DFT results

bare wurtzite ZnO(101̄0) surface, surface Zn atom (bonded to 3 O, and to Br of the adsorbate; level with the adsorbate-free surface's top heavy atom; Zn-O 1.94 to 2.08 Å, Zn-adsorbate Br 2.43 Å) beside reacted HBr (split into Br (on Zn) and H (on O)), coverage 0.75 per nm²; HSE06 ΔSCF on r²SCAN+rVV10 geometries (remark: its lab check passed, but had no case like this; other products may be lower); zinc 2p3/2 core-electron binding energy shift (ΔCEBE) from the same level in the substrate: 0.90 eV